Computed values

1. Ag2Cu2O3 (silver copper oxide) in #70, substitutional N on the O site (next to 4 Cu), 1 in every 12 substituted: BEEF-vdW electronic DOS in a window of about ±0.4 eV centered on the Fermi energy 0.312 states/eV per atom, spin polarization near EF 5.64 %, total spin magnetic moment of the cell 2.593 μ_B, largest single-site spin moment (m_max) 0.360 μ_B
2. Mg-Ga compound Mg7Ga4 in #187, substitutional Sn on the Ga site (11-fold site), 1 in every 12 substituted: TM electronic DOS in a window of about ±0.4 eV centered on the Fermi energy 0.320 states/eV per atom
3. SrNbO3 (strontium niobium oxide) in #140, neutral H at an interstitial site, 30 atoms/cell: r²SCAN+rVV10 electronic DOS in a window of about ±0.4 eV centered on the Fermi energy 0.238 states/eV per atom
4. Fe4TiSi3 in P4/mmm, neutral Si vacancy (site 3 of 3), 32-atom cell: GGA-PBEsol electronic DOS in a window of about ±0.4 eV centered on the Fermi energy 0.635 states/eV per atom
5. Sc3Si5 (scandium silicide) in #1, neutral Si vacancy (8-fold site), 32 atoms/cell: HSE electronic DOS in a window of about ±0.4 eV centered on the Fermi energy 0.297 states/eV per atom
6. HfTiNbSi6 in Cm: r²SCAN+SOC electronic DOS in a window of about ±0.4 eV centered on the Fermi energy 0.525 states/eV per atom
7. Ta4Rh3 in P6/mmm, neutral Rh vacancy, 28-atom cell: GGA-PBEsol electronic DOS in a window of about ±0.4 eV centered on the Fermi energy 0.797 states/eV per atom
8. Nb-Mo compound NbMo7 in #123, substitutional vanadium on the Nb site, 1 in every 4 substituted: GGA-PBEsol electronic DOS in a window of about ±0.4 eV centered on the Fermi energy 0.552 states/eV per atom
9. bcc Cr, substitutional Pd, 1 in every 32 substituted: SOGGA (remark: doubtful) electronic DOS in a window of about ±0.4 eV centered on the Fermi energy 0.737 states/eV per atom, spin polarization near EF 5.63 %, total spin magnetic moment of the cell 1.767 μ_B, largest single-site spin moment (m_max) 0.661 μ_B
10. Ti2VGe2 (titanium vanadium germanide) in #127: MS0 electronic DOS in a window of about ±0.4 eV centered on the Fermi energy 0.608 states/eV per atom
11. Sr3Fe2GaO9 in P-3m1: r²SCAN electronic DOS in a window of about ±0.4 eV centered on the Fermi energy 0.143 states/eV per atom, largest single-site spin moment (m_max) 2.972 μ_B
12. Mn5Si3-type Si3Y5, substitutional Ir on the Si site, 1 in every 12 substituted: GGA-PBEsol electronic DOS in a window of about ±0.4 eV centered on the Fermi energy 0.719 states/eV per atom